First-principles data

crystal	case	theory	remark	result
Cl-doped β-Ga2O3 (C2/m, 1.67% of O sites substituted, 9.5×10²⁰ cm⁻³)	periodic array of neutral dopants, site beside 3 Ga (1 of them tetrahedral), at the undoped r2SCAN lattice, site symmetry m	r²SCAN	not checked against measurements	average Cl nearest-neighbor distance 2.349 Å; shortest bond length around Cl 2.285 Å; largest first-shell Cl–neighbor separation 2.381 Å; Cl offset from the regular lattice position 0.37 Å; mean radius R1 of the replaced atom's first coordination shell in the dopant-free host 1.909 Å
SnO2 (tetragonal, P42/mnm) with 1.04% Cl occupancy of the O site (5.7×10²⁰ cm⁻³)	periodic array of neutral dopants, at the undoped r2SCAN lattice, site symmetry mm2	r²SCAN	not checked against measurements; another form is close in energy, and other methods may prefer it	average Cl nearest-neighbor distance 2.385 Å; shortest bond length around Cl 2.346 Å; largest first-shell Cl–neighbor separation 2.405 Å; Cl offset from the regular lattice position 0.08 Å; mean radius R1 of the replaced atom's first coordination shell in the dopant-free host 2.064 Å; mean normal strain (εxx + εyy + εzz)/3 on freeing the cell 0.364 %